CsMgPdF5 (Imma); r2SCAN; number of 5p electrons per cesium atom in filled states 6.0; band center ε_5p − E_VBM of occupied Cs states -7.19 eV; number of 4d electrons per palladium atom in filled states 8.4; band center ε_4d − E_VBM of occupied Pd states -2.13 eV; number of 2p electrons per fluorine atom in filled states 5.7; band center ε_2p − E_VBM of occupied F states -4.60 eV
CuZnAs2O7 (P21/c); r2SCAN+U; number of 4p electrons per arsenic atom in filled states 1.2; band center ε_4p − E_VBM of occupied As states -5.09 eV; number of 2p electrons per oxygen atom in filled states 5.1; band center ε_2p − E_VBM of occupied O states -2.78 eV
niobium ruthenium copper boride (Nb2Ru5CuB2) (P4/mbm); r2SCAN; number of 2p electrons per boron atom in filled states 2.4; barycentre of the filled part of the B 2p band referenced to the Fermi energy -4.49 eV
NaGa(SeO4)2 (C2/m); r2SCAN; number of 4s electrons per gallium atom in filled states 0.5; band center ε_4s − E_VBM of occupied Ga states -7.34 eV; number of 4p electrons per gallium atom in filled states 0.8; band center ε_4p − E_VBM of occupied Ga states -5.43 eV; number of 4p electrons per selenium atom in filled states 1.4; band center ε_4p − E_VBM of occupied Se states -5.53 eV
C9H11Br2NO2 (P-1); r2SCAN+rVV10; number of 2p electrons per carbon atom in filled states 2.6; band center ε_2p − E_VBM of occupied C states -5.14 eV; number of 1s electrons per hydrogen atom in filled states 0.6; band center ε_1s − E_VBM of occupied H states -5.23 eV; number of 2p electrons per oxygen atom in filled states 4.6; band center ε_2p − E_VBM of occupied O states -4.08 eV
manganese hafnium telluride (Mn2HfTe4) (C2/m); r2SCAN+rVV10; number of 3d electrons per manganese atom in filled states 5.4; band center ε_3d − E_VBM of occupied Mn states -3.39 eV; number of 5d electrons per hafnium atom in filled states 2.9; number of 5s electrons per tellurium atom in filled states 1.8; band center ε_5s − E_VBM of occupied Te states -11.34 eV; number of 5p electrons per tellurium atom in filled states 4.6
barium silver germanide (BaAg3Ge) (I4mm); r2SCAN; number of 4p electrons per germanium atom in filled states 3.7; barycentre of the filled part of the Ge 4p band referenced to the Fermi energy -2.30 eV
NaNpSn2I8 (P2/m); r2SCAN+U; number of 6d electrons per neptunium atom in filled states 1.8; number of 5f electrons per neptunium atom in filled states 4.2; band center ε_5f − E_VBM of occupied Np states -0.89 eV; number of 5s electrons per tin atom in filled states 2.0; band center ε_5s − E_VBM of occupied Sn states -5.56 eV; number of 5p electrons per tin atom in filled states 1.6
copper magnesium manganese oxide (CuMg14MnO16) (Pmmm); r2SCAN+U; number of 3d electrons per copper atom in filled states 9.5; barycentre of the filled part of the Cu 3d band referenced to the Fermi energy -2.28 eV; number of 3d electrons per manganese atom in filled states 5.1; barycentre of the filled part of the Mn 3d band referenced to the Fermi energy -3.93 eV; number of 2p electrons per oxygen atom in filled states 5.5; barycentre of the filled part of the O 2p band referenced to the Fermi energy -4.53 eV
Sc4AuSbO (Cmcm); r2SCAN; number of 5p electrons per antimony atom in filled states 4.0; barycentre of the filled part of the Sb 5p band referenced to the Fermi energy -3.46 eV; number of 2p electrons per oxygen atom in filled states 4.9; barycentre of the filled part of the O 2p band referenced to the Fermi energy -6.76 eV
yttrium rhodium copper silicide (Y2Rh5CuSi2) (P4/mbm); r2SCAN; number of 3p electrons per silicon atom in filled states 2.7; barycentre of the filled part of the Si 3p band referenced to the Fermi energy -4.31 eV
Sr2PdBi2 (C2/m); r2SCAN+rVV10; number of 4d electrons per palladium atom in filled states 9.5; barycentre of the filled part of the Pd 4d band referenced to the Fermi energy -2.79 eV; number of 6s electrons per bismuth atom in filled states 1.8; barycentre of the filled part of the Bi 6s band referenced to the Fermi energy -10.92 eV; number of 6p electrons per bismuth atom in filled states 4.2; barycentre of the filled part of the Bi 6p band referenced to the Fermi energy -2.40 eV
Ho2CuGe4O12 (P-1); r2SCAN+U; number of 5d electrons per holmium atom in filled states 1.1; band center ε_5d − E_VBM of occupied Ho states -2.84 eV; number of 3d electrons per copper atom in filled states 9.2; band center ε_3d − E_VBM of occupied Cu states -3.01 eV; number of 4s electrons per germanium atom in filled states 0.5; band center ε_4s − E_VBM of occupied Ge states -7.39 eV
lanthanum sulfide (La2S3) (P21/m); r2SCAN+rVV10; number of 5d electrons per lanthanum atom in filled states 1.7; number of 4f electrons per lanthanum atom in filled states 0.2; band center ε_4f − E_VBM of occupied La states -1.30 eV; number of 3p electrons per sulfur atom in filled states 4.7; band center ε_3p − E_VBM of occupied S states -1.75 eV
TaRhIrPt intermetallic (Pmmm); r2SCAN; number of 5d electrons per tantalum atom in filled states 3.8; barycentre of the filled part of the Ta 5d band referenced to the Fermi energy -4.00 eV; number of 4d electrons per rhodium atom in filled states 8.2; barycentre of the filled part of the Rh 4d band referenced to the Fermi energy -3.29 eV; number of 5d electrons per iridium atom in filled states 7.9; barycentre of the filled part of the Ir 5d band referenced to the Fermi energy -3.55 eV
La2Co3 intermetallic (Fdd2); r2SCAN; number of 5d electrons per lanthanum atom in filled states 2.4; barycentre of the filled part of the La 5d band referenced to the Fermi energy -2.07 eV; number of 4f electrons per lanthanum atom in filled states 0.2; barycentre of the filled part of the La 4f band referenced to the Fermi energy -1.44 eV; number of 3d electrons per cobalt atom in filled states 7.8; barycentre of the filled part of the Co 3d band referenced to the Fermi energy -2.10 eV